Simulation summary

Crystal & Space group & Functional & Lowest q = 0 optical phonon frequency ν$_{opt}$ (minus sign if imaginary) [1/cm] \\
\hline
BiInPd$_{2}$Ti$_{2}$ & I$\bar{4}$2d, No. 122 & DFT (PBEsol) & 71.75 \\
CuPt$_{2}$Mo & P4/mmm, No. 123 & DFT (PBEsol) & 99.19 \\
Fe$_{3}$MnHf$_{4}$ & P4/mmm, No. 123 & PET-OMat-S (machine-learned potential) & 54.30 \\
AlNiRuMg & F$\bar{4}$3m, No. 216 & DFT (PBEsol) & 196.3 \\
Ag$_{3}$Mg$_{4}$Ge & R$\bar{3}$m, No. 166 & SevenNet-l3i5 (machine-learned potential) & 48.24 \\
Mo$_{2}$MgSi$_{2}$ & P4/mbm, No. 127 & PET-OMAD-S (machine-learned potential) & 152.1 \\
Al$_{2}$MgBa$_{2}$As$_{4}$ & C2/m, No. 12 & MACE-MPA-0 (machine-learned potential) & 40.71 \\
AlZnCuNi & P4mm, No. 99 & DFT (PBEsol) & 158.1 \\
PtRuO$_{4}$ & P2$_{1}$/c, No. 14 & DFT (PBEsol) & 105.4 \\
Ni$_{4}$PdFe & C2/m, No. 12 & MACE-MPA-0 (machine-learned potential) & 138.5 \\
MgAu8Al2 & C2/m & DFT (PBEsol) & 31.38 \\
SnRh$_{2}$Ti & I4/mmm, No. 139 & DFT (PBEsol) & 126.0 \\
Sn$_{4}$CuNi$_{2}$ & R$\bar{3}$m, No. 166 & DFT (PBEsol) & 72.10 \\
Ga$_{4}$Ag$_{5}$ & I4/mmm, No. 139 & DFT (PBEsol) & -54.08 \\
VNb$_{5}$ & C2/m, No. 12 & DFT (PBEsol) & 119.2 \\
HgZn4SeTe4 & Cm & Stillinger-Weber (force field) & 41.59 \\